DFT results

At the r²SCAN+rVV10//rev-vdW-DF2 level, AlH2(iPr-amd) adsorbed on Al/Cu-terminated θ-CuAl2(101) (iPr-amd: N,N'-diisopropylacetamidinate) (remark: the same calculation in rev-vdW-DF2 missed its lab check on binding energies) shows a harmonic free energy of adsorption at 10 Pa (200 °C) of -0.32 eV, a harmonic free energy of adsorption at 10 Pa (300 °C) of -0.02 eV and a harmonic free energy of adsorption at 10 Pa (400 °C) of 0.29 eV. According to rev-vdW-DF2, atomic F on the Ru(10-11) surface (1.5 F atoms/nm², most stable site) has a largest displacement of a host atom of 0.04 Å and a strain energy of the host lattice of 0.04 eV. At the ωB97M-V/C-PCM//B3LYP-D4 level, the breaking of the germanium–germanium bond in Ge(GeH3)2(OH)-GeH3 (a molecular model of germanium) by the HF2⁻ anion with the NH4⁺ cation in water (1 M pre-complexed etchant, +3 explicit H2O, associative route, alternative to the lowest route found) (remark: this method missed its lab check; rough, as a constrained structure stands in for a saddle; ωB97M-V's barriers for Ge and SiGe are far above those from measured etch rates) shows a Gibbs energy barrier at 25 °C (largest rise from the reactants or any minimum reached first) of 148.1 kJ/mol. According to RPBE on rescaled r²SCAN geometries, a freestanding 0.65 nm thick membrane with (111) surface orientation, made of Al2Sc (space group #227) (slab of 5 atomic planes cleaved to leave Al 1.64 Å above the underlying Sc plane on each face, conduction along [1-21] at 300 K) (remark: not checked against measurements; very sensitive to the Fermi level) has a ballistic conductance per width of 3.66 G₀/nm, a ballistic conductance per cross-sectional area of 0.428 ×10¹⁵ S/m², a ratio to the bulk's ballistic conductance per area of 0.798 and a ratio to the bulk's conductivity (at the same constant relaxation time) of 0.705. At the hybrid DFT (HSE06) level, C on O's site near the interface of amorphous SiO2 on amorphous InGaZnO4 (model 2) (3.4 Å into the amorphous InGaZnO4 from interface 2) (remark: one site in one model; one charge is only metastable; the glass itself may hold the carrier; includes a wider rearrangement of the stack; its depth differs with its charge; this method missed its lab check) shows a transition level above valence band of amorphous InGaZnO4 (+4/-2) of 2.83 eV. According to r²SCAN+rVV10, the reaction In(OiPr)3* → In vacancy + In(OiPr)3(g) at a top In atom (originally bonded to 3 O and 3 F) on In2O3(111) (bixbyite, Ia-3, fluorinated surface, 3.4 F/nm²) (1.78 nm² supercell) (remark: not checked against measurements; a state may be metastable) has a desorption energy of the etch product of 7.44 eV. At the DFT (r2SCAN) level, an ordered alloy with Cr substituting for 1 of 16 Mo atoms in Mo (space group #229) (neutral Mo15Cr supercell, space group Pm-3m, uniaxial tension along [100], transverse stresses relaxed) (remark: run without spin, though a magnetic state lies lower at the highest stress) shows a transverse strain (along [010], at 12.5% tensile strain) of -3.3 %, a transverse strain (along [010], at 13.8% tensile strain) of -3.8 % and a transverse strain (along [010], at 15% tensile strain) of -4.3 %. At the DFT (r2SCAN) level, N on O's site next to Nb on Sn's site in rutile SnO2 (space group P42/mnm) (charge 0, Cs symmetry, atom: the defect's N, with 1 Nb and 2 Sn as neighbours) shows an on-site force constant (stiffest axis, with all other atoms held) of 35.3 eV/Å², an on-site force constant (middle axis, with all other atoms held) of 16.7 eV/Å² and an on-site force constant (softest axis, with all other atoms held) of 6.41 eV/Å². According to hybrid DFT (HSE06), the titanium–vacancy complex (Ti_Zr–V_O) in monoclinic ZrO2 (lowest-energy structure taken separately for each charge) (remark: not checked against measurements) has a relaxation volume (charge 0) of -4.1 Å³. At the PBEsol ΔSCF on r²SCAN geometries level, the sulfur–sulfur complex (S_O–S_O) in monoclinic Ga2O3 (charge +2, on the O site with 3 Ga at 1.84 to 1.94 Å, atom: S with 1 S at 2.06 Å and 3 Ga at 2.27 to 2.60 Å, part of the defect) (remark: such values missed their lab check, which had only other elements) shows a core-level S 2p binding-energy shift (relative to S on O's site at charge 0) of 2.28 eV. According to DFT (r2SCAN), a Zn atom (bonded to 4 O; 3.61 Å from the defect) at an O vacancy holding one H (charge -1; as H on metal; the missing O was bonded to 2 Ga and 2 Zn; nearest metals Zn at 1.3 Å, Ga at 1.9 Å, Ga at 2.4 Å, Zn at 2.5 Å and Zn at 2.9 Å) in amorphous In-Ga-Zn oxide (In:Ga:Zn = 1:1:4) (remark: not checked against measurements; a learned potential made the glass; metals trap two of the electrons, and in HSE06 such forms are almost never as stable as charge +1; without the cell's charged background, about 0.2 eV higher per unit of positive charge; with the core hole its sign may differ) has an initial-state Zn 1s binding-energy shift (relative to its element's mean in the defect-free film) of 0.11 eV and an initial-state Zn 1s binding-energy shift (relative to the same atom without the defect) of -0.08 eV. At the HSE06-D3(BJ)//r²SCAN+rVV10 level, the ligand transfer F* + SnCl4 → Cl* + SnFCl3, which hands Cl to a top Mg atom (originally bonded to 5 F) on MgF2(110) slab (1.58 nm² supercell) (remark: not checked against measurements) shows an adsorption energy before reaction (negative if bound) of -1.29 eV, a reaction energy (from the separated reactants to the adsorbed products, before desorption) of -0.89 eV and a reaction energy (from the separated reactants to the separated products, in the surface's lowest form found) of 1.15 eV. According to HSE06 ΔSCF on r²SCAN geometries, a Ga atom (with a share of the trapped electrons; neighbours O at 1.89, 1.91 and 1.92 Å; nearest metal Zn at 2.45 Å; 3.36 Å from the defect) at interstitial H (charge -1; as a hydroxyl; nearest metals Zn at 2.5 Å, Zn at 2.6 Å, Ga at 2.7 Å, In at 2.9 Å and Zn at 3.0 Å) in amorphous mixed oxide of indium, gallium and zinc in the atomic proportions 1:1:2 (remark: not checked against measurements; a learned potential made the glass; metals trap two of the electrons, and in HSE06 such forms are almost never as stable as charge +1; includes a lasting rearrangement of the glass; without the cell's charged background, about 0.2 eV higher per unit of positive charge) has a core-level Ga 2p binding-energy shift (relative to its element's mean in the defect-free film) of -0.70 eV. At the r²SCAN on r²SCAN+rVV10 geometries level, a C atom (in C4H10AlO; bonded to 3 H and C; one of 2 alike) of the adsorbed product of the step O-H* + AlMe2(OiPr) → O-AlMe(OiPr)* + CH4 on hydroxylated hexagonal La2O3(0001) surface at a coverage of 10.0 OH nm⁻² (0.83 nm⁻² coverage) (remark: one of several forms of this termination; the surface is metastable, as it has a lower form; the product may have lower forms) shows a Bader charge of C (ground state) of 0.02 e. At the r²SCAN with a full core hole level, an O atom (neighbours Ga at 1.87 Å (which has 4 O), Ga at 1.89 Å (5 O), Ga at 1.99 Å (5 O)) in amorphous In-Ga oxide (In:Ga = 1:5) (defect-free, quenched sample 5, 1 eV broadening, energy scale calibrated to ZnO's measured peak) (remark: not checked against measurements; a learned potential made the glass) shows a peak cross-section of the O K-edge absorption (1st of 3 peaks) of 1.37 Mb, a peak cross-section of the O K-edge absorption (2nd of 3 peaks) of 0.86 Mb and a peak cross-section of the O K-edge absorption (3rd of 3 peaks) of 0.56 Mb. According to optB88-vdW//rev-vdW-DF2, bond cleavage in HCOOH* to yield HCOO* and H* on Rh(111) with an acetylacetonate adlayer of 1.3 ligands nm⁻² (1.57 nm² cell, acac: acetylacetonate) (remark: the same calculation in rev-vdW-DF2 missed its lab check on clean surfaces' barriers; the clean surface's value is doubtful; the clean surface's cell may differ in width) has an energy of the transition state less that on the clean surface, both relative to the gas of -0.09 eV. At the r²SCAN with a full core hole level, an O atom (neighbours Zn at 2.03 Å (which has 4 O), In at 2.15 Å (5 O), In at 2.28 Å (5 O), In at 2.32 Å (5 O); 2.6 Å from the defect) at an O vacancy (charge +2; the missing O was bonded to 4 In and 1 Zn; nearest metals Zn at 2.2 Å, In at 2.5 Å, In at 2.6 Å, In at 2.7 Å and In at 2.8 Å) in amorphous indium-zinc oxide (5:1 In:Zn) (broadening width 1 eV, energies corrected to reproduce the experimental peak in ZnO) (remark: not checked against measurements; a learned potential made the glass) shows a peak cross-section of the O K-edge absorption (1st of 3 peaks) of 1.05 Mb, a peak cross-section of the O K-edge absorption (2nd of 3 peaks) of 0.77 Mb and a peak cross-section of the O K-edge absorption (3rd of 3 peaks) of 0.43 Mb. According to r²SCAN+rVV10, one Ne atom in amorphous MgSiO3 (at one cell's bottleneck, in a ring of 3 Mg, 3 Si and 6 O atoms, centred 1.63 Å from the nearest atom of the undisturbed glass, closest contact Ne to O 2.33 Å, at the transition state) (remark: a learned potential made the glass; bonds of the glass change) has a harmonic wavenumber of the guest with the glass held still (highest mode) of 320 cm-1 and a harmonic wavenumber of the guest with the glass held still (2nd highest mode) of 140 cm-1. At the r²SCAN+rVV10 level, Y-doped antipolar orthorhombic Pbca HfO2 with 6.25% Y on the cation sites and 1.56% charge-compensating O vacancies on the O sites (polar-phase (001) in-plane lattice, ε∥ = +1%, this phase in its lowest-energy epitaxial orientation, single quasirandom Hf30Y2O63 supercell) (remark: not checked against measurements) shows an energy relative to the polar Pca21 film of -18.0 meV per formula unit. According to LAK on r²SCAN geometries, an In atom (with a share of the trapped electrons; neighbours O at 2.11, 2.17, 2.20, 2.27 and 2.34 Å; nearest metal In at 2.87 Å; 2.09 Å from the defect) at an O vacancy (charge 0; the missing O was bonded to 3 In; nearest metals In at 1.7 Å, In at 2.1 Å, In at 3.4 Å, In at 3.6 Å and In at 3.8 Å) in amorphous indium-zinc oxide (2:1 In:Zn) (remark: such values missed their lab check, which had only other elements; a learned potential made the glass; it may ionize in a larger cell) has a quadrupole coupling C_Q of ¹¹⁵In of 153 MHz and a field-gradient asymmetry η of 0.30. At the r²SCAN on HSE06 geometries level, chromium on a lattice site in alpha-Ge (at the measured lattice, charge -1, spin 3/2, about C3v symmetry, nucleus: Ge with 4 Ge at 2.42 to 2.45 Å, 4.12 Å from the atom with the most spin, mean of 3 alike) (remark: may be spin-contaminated; sensitive to the k-mesh) shows a net spin on the atom (in its Voronoi cell) of 0.015 electrons. According to r²SCAN+rVV10, MoF6 on the bare GaAs(110) surface (undissociated, 0.74 molecules/nm²) has a shortest bond from adsorbate Mo to surface As of 2.86 Å and a largest change in Mo-F bond length on adsorption of 0.146 Å. According to ωB97M-V/SMD//B3LYP-D4, the aqueous cleavage of the Si-H bond of Si-H at a corner of a ten-atom cage cut from silicon and capped with H, as on a (111) face (a cluster model of silicon) by NH2O⁻ (3 additional explicit water molecules, 1 M etchant, associative mechanism) (remark: this method missed its lab check) has a Gibbs energy barrier at 25 °C (largest rise from the reactants or any minimum reached first) of 102.2 kJ/mol, a log10 of the Eyring rate per bond in s⁻¹ (25 °C, 1 mol/L of etchant) of -5.1 and a log10 of the second-order Eyring rate constant per bond in L mol⁻¹ s⁻¹ (25 °C, dilute limit) of -5.1. According to r²SCAN+rVV10, a gain peak (mostly the O-H stretch of hydrogen-bonded OH bonded to Si) in the infrared difference spectrum (after less before, reacting groups only, field normal to the surface, 20 cm-1 line width) of the step O-H* + Hf(NEt2)4 → O-Hf(NEt2)3* + HNEt2 on SiO2(101) (α-cristobalite, 4.9 single silanols/nm²) (1.6 nm² surface cell) (remark: not checked against measurements; the product may have lower forms) has an infrared intensity gained (per cell, as that of one line of the same height) of 590 km/mol.